{"formula": "SrMg2Ag", "sg": "Cmcm, #63", "xc": "BEEF-vdW", "formation energy [eV atom⁻¹]": -0.20}
{"formula": "ZnPbTi4N2", "sg": "P-6m2, #187", "case": "+0.8% biaxial strain in the (0001) plane", "xc": "r2SCAN", "strain perpendicular to the (0001) plane [%]": -0.599}
{"formula": "YTiAu6", "sg": "P1, #1", "case": "P1 order with 67% unlike pairs", "xc": "PET-OMat-S (machine-learned potential)", "formation energy [eV atom⁻¹]": -0.53}
{"formula": "Sr2MnTaO6", "sg": "Fm-3m, #225", "xc": "r2SCAN", "theoretical density [g/cm3]": 6.720, "average nearest-neighbor distance [Å]": 2.145, "unit-cell edge length a [Å]": 7.944, "Mn-site bond length averaged over the 6 nearest neighbours [Å]": 1.995}
{"formula": "CuMnO2", "sg": "P-1, #2", "case": "+2% uniaxial strain along [100]", "xc": "HSE06", "calculated VBM–CBM gap [eV]": 1.99}
{"formula": "tetragonal calcium titanium trioxide perovskite", "xc": "r2SCANh", "calculated direct band gap [eV]": 3.599, "expt.": "CaTiO3 (orthorhombic perovskite, Pnma): smallest direct gap 3.5 eV (Gamma-Gamma, approximate)"}
{"formula": "Ca3GdNP2", "sg": "Immm, #71", "xc": "r2SCAN", "atomic volume [Å^3/atom]": 22.6}
{"formula": "H4MnAs3NS6", "sg": "R3, #146", "case": "+0.75% biaxial strain in the (0001) plane", "xc": "r2SCAN", "hole eff. mass (directional harmonic avg.) [m0]": 2.001, "highest spin magnetic moment among all atomic sites [μB]": 4.448, "strain energy [meV atom⁻¹]": 0.434, "average in-plane stress (tensile positive) [GPa]": 0.500}
{"formula": "defect chalcopyrite cadmium aluminum selenide", "sg": "I-4, #82", "case": "-0.8% biaxial strain in the (001) plane", "xc": "r2SCAN", "me* [m0]": 0.21}
{"formula": "FePt5", "sg": "C2/m, #12", "case": "+1% biaxial strain in the (100) plane", "xc": "PBEsol+DMFT", "maximum long-time d-shell magnetic moment in the paramagnetic phase [μB]": 2.848, "maximum instantaneous local moment of a d shell [μB]": 2.995}
{"formula": "Kr (krypton)", "sg": "Fm-3m, #225", "xc": "MN15-L", "remark": "doubtful", "hole eff. mass (directional harmonic avg.) [m0]": 2.715}
{"formula": "CoPtNi6", "sg": "P-6m2, #187", "xc": "PET-OMat-S (machine-learned potential)", "bulk modulus B [GPa]": 203}